First-principles data

AgBSe$_{2}$ (P-1) by r2SCAN+rVV10 -> layer thickness between outermost atomic planes 3.68 Å, bulk interlayer spacing 5.26 Å, distance of closest approach between atoms of different layers 3.52 Å
Na$_{2}$SO$_{4}$·8H$_{2}$O (P-1), (111) surface plane, terminated by a half-occupied layer of O$_{2}$H$_{2}$ over NaH$_{2}$ by r2SCAN+rVV10 -> surface formation energy 0.36 J m-2